Simulation summary

When Rb₂PtCl₆(111) [Fm3̄m] on Si(111) [Fd3̄m] is calculated with r2SCAN+rVV10, the minimum interfacial distance is 2.11 Å.